At the DFT-r2SCAN level, manganese aluminum silicide (MnAlSi) in Pnma, orthorhombic (remark: doubtful: it includes the strain energy of another functional's geometry) shows an E_f of -0.27 eV per atom.
According to DFT-HSE06, the Ti-Ag-Zn-In compound TiAgZnIn in P4mm, tetragonal (remark: doubtful: it includes the strain energy of another functional's geometry) has an E_f of -0.12 eV per atom.